Compound, Space group, System, Functional, Debye temperature (elastic) [K]
Ti2CuB2 (titanium copper boride), Cmmm, -, DFT-PBEsol, 771.5
Mg2CdZnO4, I-42m, -, AM05, 397.8
PoGa2S4, I4/m, -, DFT-PBEsol, 235.6
Na2Be2SbAs, P-3m1, 2 + 2 superlattice, DFT-PBEsol, 346.3
Ag2CdSnBr6, R3, -, DFT-r2SCAN, 129.9
Cs3RbPd2Se4 (cesium rubidium palladium selenide), C2, -, PET-OMAD-S+D3(BJ) (machine-learned potential), 172.6
Ga2AlAsSb2, Imm2, -, PET-OMat-S (machine-learned potential), 277.1
KTaF6, R-3m, -, DFT-PBEsol, 135.2